Ag2SnTiS4 [Pmn21], (110) surface, 10.5 Å film | DFT (r2SCAN) | surface energy 0.14 J/m2
ZrO2(001) slab [C2/m], 13.0 Å film | hybrid DFT (HSE06) | electron affinity 3.36 eV; vs experiment: ZrO2 (phase not stated): electron affinity = 2.5 eV